DFT results

Ba2TlReO6 (Fm-3m) by SevenNet-0 (machine-learned potential) (remark: without LO-TO splitting) → highest-frequency Γ mode without LO–TO splitting 722 1/cm
Al2AsSb (P3m1) by GW (G0W0@PBE) → computed E$_{g}$^dir 1.113 eV
V6PtPd (Pm-3), +1.5% biaxial strain in the (001) plane by MACE-MPA-0 (machine-learned potential) → ΔE vs. the undeformed cell 5.610 meV per atom, average in-plane stress (tensile positive) 4.184 GPa
ScZnInO$_{4}$ (R3m), +3% biaxial strain in the (0001) plane, other dimensions held by PBEsol → ΔE vs. the undeformed cell 25.25 meV per atom, average in-plane stress (tensile positive) 10.30 GPa
TiSiC$_{2}$ (R3m), +2% uniaxial strain along [0001] by PET-OMat-S (machine-learned potential) (remark: without LO-TO splitting) → highest-frequency Γ mode without LO–TO splitting 712 1/cm
LaAgAu (P-6m2) by r2SCAN (remark: doubtful: it includes the strain energy of another functional's geometry) → enthalpy of formation -0.63 eV per atom
Al2PAs (P3m1), on the lattice of Ga2PAs by WC+SOC → computed VBM–CBM gap 1.51 eV
Ti$_{3}$TaSi$_{8}$ (Cm), +3.6% uniaxial strain along [010], other dimensions held by AM05 → N(E) within ~0.4 eV of E$_{F}$ 0.349 states/eV per atom
Cr$_{2}$WMoN$_{4}$ (Pmm2), -1.5% biaxial strain in the (001) plane by SevenNet-0 (machine-learned potential) → ΔE vs. the undeformed cell 8.680 meV per atom, average in-plane stress (tensile positive) -9.693 GPa
NbTa$_{3}$ (Cmmm) by LDA → N(E) within ~0.2 eV of E$_{F}$ 1.476 states/eV per atom, average Fermi velocity 4.443 10⁵ m/s
FeCo$_{2}$Ni (Cmmm), -1.5% biaxial strain in the (001) plane by r2SCAN → N(E) within ~0.2 eV of E$_{F}$ 0.797 states/eV per atom, average Fermi velocity 3.372 10⁵ m/s, spin polarization near E$_{F}$ -68.51 %, highest spin moment of any atom 2.866 μ_B
L12 PdPt$_{3}$ by EAM (force field) → volume per atom 14.9 A^3/atom